| crystal | symmetry | functional | formation enthalpy [eV atom⁻¹] |
|---|---|---|---|
| ordered In₀.₅Ga₀.₅Sb | P3m1, #156 | DFT (PBEsol) | -0.08 |
| AuCu₄Al₅ | Cm, #8 | PET-OMat-S (machine-learned potential) | -0.23 |